At the revPBE+D3(BJ) level, AuAg3 [R-3m] shows a density of states within about 0.2 eV of the Fermi level of 0.253 states/eV per atom and a mean Fermi velocity of 13.38 10⁵ m/s.
At the vdW-DF-C09 level, ordered ReS₁.₅Te₀.₅ [No. 156] (in the W₂S₃Te lattice) shows a density of states within about 0.2 eV of the Fermi level of 0.809 states/eV per atom and a largest spin moment on one atom of 0.000 μB.
At the DFT-PBEsol level, ordered Hf₀.₂₅Ti₀.₇₅N [No. 166] (+2% strain along the [0001] axis, no transverse cell relaxation) shows a density of states within about 0.2 eV of the Fermi level of 0.376 states/eV per atom, an energy relative to the unstrained cell of 5.924 meV/atom and a uniaxial stress, positive in tension of 9.789 GPa.
At the DFT-r2SCAN level, PbSiCSn [P3m1] shows a density of states within about 0.2 eV of the Fermi level of 0.306 states/eV per atom.
At the DFT-r2SCAN level, LaVZn₂ [No. 123] (in the LaMnZn₂ lattice) (remark: doubtful) shows a density of states within about 0.2 eV of the Fermi level of 0.823 states/eV per atom.
According to DFT-PBE, a two-dimensional crystal of VSSe has a density of states within about 0.2 eV of the Fermi level of 0.387 states/eV per atom, a spin polarisation near the Fermi level of -11.24 % and a largest spin moment on one atom of 0.726 μB.
According to DFT-PBEsol, Ta₃Ag [No. 223] has a density of states within about 0.2 eV of the Fermi level of 1.469 states/eV per atom.
According to DFT-r2SCAN, ordered Sn₀.₂₅Si₀.₆₂₅Ge₀.₁₂₅ [No. 156] (+1% strain along the [112̄0] axis, no transverse cell relaxation) has a density of states within about 0.2 eV of the Fermi level of 0.037 states/eV per atom, an energy relative to the unstrained cell of 0.976 meV/atom and a uniaxial stress, positive in tension of 1.383 GPa.